Simulation summary

Task: estimate the rVV10 result for a P dopant on a S site (PS) (next to 1 Mo and 2 W) in SnW₂MoS₈ (Pmm2, no. 25) (1/16 substitution).
Answer: D(E) averaged from about 0.4 eV below to about 0.4 eV above E_F 0.312 states/eV per atom

Task: estimate the DFT-PBEsol result for neutral interstitial Si (Siᵢ) in Sr₂Zn₃Ga₄Si (P-4m2, no. 115) (periodic cell with 30 atoms).
Answer: D(E) averaged from about 0.4 eV below to about 0.4 eV above E_F 0.301 states/eV per atom

Q: What does r2SCAN+rVV10 give for a neutral Sr vacancy in SrNiGe2 (R-3m) (32-atom cell)?
A: The D(E) averaged from about 0.4 eV below to about 0.4 eV above E_F is 0.388 states/eV per atom.

Q: What does vdW-DF2 give for Sr₂Pd₂In₃ (C2/m, no. 12)?
A: The D(E) averaged from about 0.4 eV below to about 0.4 eV above E_F is 0.527 states/eV per atom.

Q: What does DFT-r2SCAN give for a neutral In vacancy in Mg7Au2In (I4/mmm) (50-atom cell)?
A: The D(E) averaged from about 0.4 eV below to about 0.4 eV above E_F is 0.368 states/eV per atom.

Q: What does DFT-HSE06 give for an Au dopant on a Pd site (AuPd) (site 2 of 3) in La₂Pd₄AgSi₃ (P-4m2, no. 115) (1/16 substitution)?
A: The D(E) averaged from about 0.4 eV below to about 0.4 eV above E_F is 0.424 states/eV per atom.

Q: What does HISS give for a neutral vacancy on the La sublattice (VLa) in La₂Pd₄NiSb₃ (P-4m2, no. 115) (periodic cell with 30 atoms)?
A: The D(E) averaged from about 0.4 eV below to about 0.4 eV above E_F is 0.454 states/eV per atom.

Task: estimate the TASK result for MnAu₅Al (P4/mmm, no. 123).
Answer: D(E) averaged from about 0.4 eV below to about 0.4 eV above E_F 0.276 states/eV per atom, spin polarisation in the vicinity of the Fermi level -3.18 % and highest spin magnetic moment among all atomic sites 4.463 Bohr magnetons

Task: estimate the r2SCAN+D3(BJ) result for a neutral vacancy on the Zn sublattice (VZn) (next to 6 Sc and 3 Zn) in ScZn₂ (P-62m, no. 189) (periodic cell with 27 atoms).
Answer: D(E) averaged from about 0.4 eV below to about 0.4 eV above E_F 0.554 states/eV per atom

Q: What does DFT-HSE06 give for a neutral Nb-on-W antisite defect (NbW) (next to 3 S and 3 Te) in Nb₂W₂STe₇ (P3m1, no. 156) (periodic cell with 36 atoms)?
A: The D(E) averaged from about 0.4 eV below to about 0.4 eV above E_F is 0.423 states/eV per atom.

Task: estimate the DFT (LDA) result for VIr₂ (I4₁/amd, no. 141).
Answer: D(E) averaged from about 0.4 eV below to about 0.4 eV above E_F 0.889 states/eV per atom and highest spin magnetic moment among all atomic sites 0.000 Bohr magnetons

Task: estimate the N12 result for Sr₅Zn₆ (C2/m, no. 12).
Answer: D(E) averaged from about 0.4 eV below to about 0.4 eV above E_F 0.817 states/eV per atom